DFT results

We ran HSEsol on MgCd3Te4 (Amm2) and found that its formation energy per atom is -0.66 eV/atom.

We ran PBEsol on Ti2RuRh (Fm-3m) and found that its formation energy per atom is -0.73 eV/atom.

When RuIr2 (Pnma) is calculated with HSE06, the mass per unit volume is 19.59 g/cm³ and the energy above the convex hull of competing phases is 46 meV/atom.

We ran r²SCAN+rVV10 on CoSn3F3 (Im-3) and found that its formation energy per atom is -1.58 eV/atom.

We ran r2SCAN on the (20-21) surface of YZr2B6 (P6/mmm) and found that its γ_surf is 2.84 J m-2.

When CuFe2PtO4 (R-3m) is calculated with r²SCAN+U, the mass per unit volume is 7.84 g/cm³, the energy above the convex hull of competing phases is 86 meV/atom and the total density of states (TDOS) at EF is 0.05 per eV per atom.

When CsAu (Fm-3m) (temperature: 300) is calculated with Boltzmann equation in r²SCAN+rVV10, the average frequency-normalised phonon linewidth at room temperature (Boltzmann transport, r2SCAN) is 6.80 %.

We ran HSE06 on SbAsO4 (P21/m) and found that its calculated band gap Eg is 4.71 eV.